DFT results

According to DFT-r2SCAN, a Zn atom (neighbours O at 1.89, 1.95 and 1.96 Å; nearest metal Ga at 2.77 Å; 1.9 Å from the defect) at an O vacancy (charge +1; the missing O was bonded to 1 In, 1 Ga and 2 Zn; nearest metals Ga at 1.9 Å, Zn at 1.9 Å, In at 2.1 Å, Zn at 2.4 Å and In at 3.3 Å) in amorphous multicomponent oxide with In, Ga and Zn cations in a mole ratio of 1:1:2 (remark: not checked against measurements; a learned potential made the glass; it may ionize in a larger cell; the isotropic part lacks core polarization; this form is never the stable one in HSE06) has an isotropic ⁶⁷Zn hyperfine coupling of 40.8 MHz, a principal ⁶⁷Zn hyperfine value (smallest in size) of 33.8 MHz, a principal ⁶⁷Zn hyperfine value (middle in size) of 35.4 MHz and a principal ⁶⁷Zn hyperfine value (largest in size) of 53.1 MHz.

At the DFT-r2SCAN level, a Zn atom (neighbours O at 1.90, 1.95, 2.02 and 2.08 Å; nearest metal Zn at 2.99 Å; 4.97 Å from the defect) at an O vacancy (charge +1; the missing O was bonded to 2 Ga and 2 Zn; nearest metals Ga at 1.7 Å, Zn at 2.4 Å, Zn at 2.7 Å, Ga at 2.9 Å and Zn at 3.3 Å) in a-Ga-Zn-O (cation ratio Ga:Zn = 1:2) (remark: not checked against measurements; a learned potential made the glass; it may ionize in a larger cell; the isotropic part lacks core polarization; this form is never the stable one in HSE06) shows an isotropic ⁶⁷Zn hyperfine coupling of 4.7 MHz, a principal ⁶⁷Zn hyperfine value (smallest in size) of 4.3 MHz, a principal ⁶⁷Zn hyperfine value (middle in size) of 4.6 MHz and a principal ⁶⁷Zn hyperfine value (largest in size) of 5.0 MHz.

At the DFT-r2SCAN level, a Zn atom (neighbours O at 1.90 and 1.92 Å; nearest metal Zn at 2.83 Å; 1.67 Å from the defect) with the most spin in its sphere at an O vacancy (charge +1; the missing O was bonded to 1 Ga and 3 Zn; nearest metals Zn at 1.7 Å, Zn at 1.7 Å, Zn at 2.5 Å, Ga at 2.8 Å and Zn at 3.1 Å) in amorphous multicomponent oxide with In, Ga and Zn cations in a mole ratio of 1:3:6 (remark: not checked against measurements; a learned potential made the glass; the isotropic part lacks core polarization; this form is never the stable one in HSE06) shows an isotropic ⁶⁷Zn hyperfine coupling of 448 MHz, a principal ⁶⁷Zn hyperfine value (smallest in size) of 437 MHz, a principal ⁶⁷Zn hyperfine value (middle in size) of 441 MHz and a principal ⁶⁷Zn hyperfine value (largest in size) of 466 MHz.

According to DFT-r2SCAN, a Zn atom (neighbours O at 1.91, 1.96, 2.11 and 2.13 Å; H at 1.68 Å; nearest metal Ga at 2.89 Å; 1.68 Å from the defect) at interstitial H (charge 0; as H on metal; nearest metals Zn at 1.7 Å, Ga at 2.0 Å, In at 2.9 Å, In at 3.0 Å and Ga at 3.2 Å) in amorphous multicomponent oxide with In, Ga and Zn cations in a mole ratio of 2:1:2 (remark: a learned potential made the glass; the structure isn't a minimum in HSE06; the isotropic part lacks core polarization; this form is never the stable one in HSE06) has an isotropic ⁶⁷Zn hyperfine coupling of -11.1 MHz, a principal ⁶⁷Zn hyperfine value (smallest in size) of 10.1 MHz, a principal ⁶⁷Zn hyperfine value (middle in size) of -14.3 MHz and a principal ⁶⁷Zn hyperfine value (largest in size) of -29.0 MHz.

At the LAK on r2SCAN geometries level, a Zn atom (neighbours O at 1.90, 2.00, 2.07 and 2.07 Å; nearest metal In at 2.87 Å; 2.81 Å from the defect) at interstitial H (charge 0; as H on metal; nearest metals Zn at 1.9 Å, Zn at 2.8 Å, Zn at 3.0 Å, In at 3.0 Å and In at 3.1 Å) in a-In-Zn-O (cation ratio In:Zn = 5:1) (remark: a learned potential made the glass; the isotropic part lacks core polarization; this form is never the stable one in HSE06) shows an isotropic ⁶⁷Zn hyperfine coupling of -7.1 MHz, a principal ⁶⁷Zn hyperfine value (smallest in size) of -6.9 MHz, a principal ⁶⁷Zn hyperfine value (middle in size) of -7.2 MHz and a principal ⁶⁷Zn hyperfine value (largest in size) of -7.3 MHz.

According to DFT-r2SCAN, a Zn atom (neighbours O at 1.90, 1.90 and 2.02 Å; nearest metal Zn at 3.00 Å; 1.75 Å from the defect) at an O vacancy (charge +1; the missing O was bonded to 2 In, 1 Ga and 1 Zn; nearest metals Zn at 1.8 Å, In at 2.0 Å, Ga at 2.1 Å, In at 3.1 Å and Ga at 3.6 Å) in InGaZnO₄ quenched into the amorphous state at 3 K ps⁻¹ (remark: not checked against measurements; a learned potential made the glass; it may ionize in a larger cell; the isotropic part lacks core polarization; this form is never the stable one in HSE06) has an isotropic ⁶⁷Zn hyperfine coupling of 85.0 MHz, a principal ⁶⁷Zn hyperfine value (smallest in size) of 74.0 MHz, a principal ⁶⁷Zn hyperfine value (middle in size) of 82.0 MHz and a principal ⁶⁷Zn hyperfine value (largest in size) of 97.0 MHz.

According to LAK on r2SCAN geometries, a Zn atom (neighbours O at 2.03, 2.05, 2.06 and 2.08 Å; H at 1.82 Å; nearest metal Zn at 2.97 Å; 1.82 Å from the defect) at interstitial H (charge 0; as H on metal; nearest metals Zn at 1.8 Å, Zn at 1.8 Å, Zn at 2.9 Å, Zn at 3.1 Å and In at 3.6 Å) in a-In-Zn-O (cation ratio In:Zn = 1:1) (remark: a learned potential made the glass; the isotropic part lacks core polarization; this form is never the stable one in HSE06) has an isotropic ⁶⁷Zn hyperfine coupling of -38.8 MHz, a principal ⁶⁷Zn hyperfine value (smallest in size) of -27.5 MHz, a principal ⁶⁷Zn hyperfine value (middle in size) of -36.3 MHz and a principal ⁶⁷Zn hyperfine value (largest in size) of -52.6 MHz.

At the LAK on r2SCAN geometries level, a Zn atom (neighbours O at 1.96, 2.03 and 2.06 Å; nearest metal Zn at 2.55 Å; 4.14 Å from the defect) at an O vacancy holding one H (charge 0; as H on metal; the missing O was bonded to 1 Ga and 2 Zn; nearest metals Ga at 1.6 Å, Zn at 2.1 Å, Zn at 2.9 Å, Zn at 3.1 Å and Zn at 3.5 Å) in a-Ga-Zn-O (cation ratio Ga:Zn = 1:5) (remark: not checked against measurements; a learned potential made the glass; the isotropic part lacks core polarization; this form is never the stable one in HSE06) shows an isotropic ⁶⁷Zn hyperfine coupling of 247 MHz, a principal ⁶⁷Zn hyperfine value (smallest in size) of 234 MHz, a principal ⁶⁷Zn hyperfine value (middle in size) of 237 MHz and a principal ⁶⁷Zn hyperfine value (largest in size) of 269 MHz.

At the LAK on r2SCAN geometries level, a Zn atom (neighbours O at 1.93, 1.99, 1.99, 2.12 and 2.45 Å; nearest metal Zn at 2.86 Å; 5.49 Å from the defect) at an O vacancy holding one H (charge 0; as H on metal; the missing O was bonded to 1 In and 3 Ga; nearest metals Ga at 1.7 Å, In at 2.2 Å, Ga at 2.3 Å, Ga at 2.4 Å and Ga at 3.0 Å) in amorphous multicomponent oxide with In, Ga and Zn cations in a mole ratio of 1:3:2 (remark: not checked against measurements; a learned potential made the glass; the isotropic part lacks core polarization; this form is never the stable one in HSE06) shows an isotropic ⁶⁷Zn hyperfine coupling of 7.3 MHz, a principal ⁶⁷Zn hyperfine value (smallest in size) of 6.7 MHz, a principal ⁶⁷Zn hyperfine value (middle in size) of 6.8 MHz and a principal ⁶⁷Zn hyperfine value (largest in size) of 8.4 MHz.

At the LAK on r2SCAN geometries level, a Zn atom (neighbours O at 1.96, 1.99, 2.03, 2.11 and 2.20 Å; H at 2.16 Å; nearest metal In at 2.94 Å; 2.16 Å from the defect) at interstitial H (charge 0; as H on metal; nearest metals Zn at 2.2 Å, In at 2.5 Å, In at 2.6 Å, In at 2.9 Å and Zn at 3.0 Å) in amorphous In-Zn oxide (In:Zn = 1:2) (remark: a learned potential made the glass; the structure isn't a minimum in HSE06; the isotropic part lacks core polarization; this form is never the stable one in HSE06) shows an isotropic ⁶⁷Zn hyperfine coupling of -23.9 MHz, a principal ⁶⁷Zn hyperfine value (smallest in size) of -19.4 MHz, a principal ⁶⁷Zn hyperfine value (middle in size) of -24.8 MHz and a principal ⁶⁷Zn hyperfine value (largest in size) of -27.6 MHz.

At the LAK on r2SCAN geometries level, a Zn atom (neighbours O at 1.92, 1.94 and 1.96 Å; H at 1.63 Å; nearest metal Zn at 2.85 Å; 1.63 Å from the defect) at interstitial H (charge 0; as H on metal; nearest metals Zn at 1.6 Å, Zn at 1.7 Å, Zn at 2.8 Å, In at 2.9 Å and Zn at 3.4 Å) in a-In-Zn-O (cation ratio In:Zn = 1:3) (remark: a learned potential made the glass; the structure isn't a minimum in HSE06; the isotropic part lacks core polarization; this form is never the stable one in HSE06) shows an isotropic ⁶⁷Zn hyperfine coupling of -60.0 MHz, a principal ⁶⁷Zn hyperfine value (smallest in size) of -47.0 MHz, a principal ⁶⁷Zn hyperfine value (middle in size) of -49.0 MHz and a principal ⁶⁷Zn hyperfine value (largest in size) of -83.0 MHz.

According to LAK on r2SCAN geometries, a Zn atom (neighbours O at 1.98, 2.00, 2.04 and 2.05 Å; H at 2.03 Å; nearest metal Ga at 2.82 Å; 1.9 Å from the defect) at an O vacancy holding one H (charge 0; as H on metal; the missing O was bonded to 2 Ga and 1 Zn; nearest metals Zn at 1.9 Å, Ga at 1.9 Å, Ga at 2.3 Å, Zn at 3.3 Å and Ga at 3.3 Å) in a-Ga-Zn-O (cation ratio Ga:Zn = 1:1) (remark: not checked against measurements; a learned potential made the glass; the isotropic part lacks core polarization; this form is never the stable one in HSE06) has an isotropic ⁶⁷Zn hyperfine coupling of 8.9 MHz, a principal ⁶⁷Zn hyperfine value (smallest in size) of 7.7 MHz, a principal ⁶⁷Zn hyperfine value (middle in size) of 8.1 MHz and a principal ⁶⁷Zn hyperfine value (largest in size) of 11.0 MHz.